Calculated properties

r2SCAN on r2SCAN+rVV10 geometries predicts that the amorphous phase of TiSi2O6 (over 5 supercells of 108 atoms each) (remark: a learned potential made the glass) has a calculated median gap at Γ with tail states of 3.71 eV.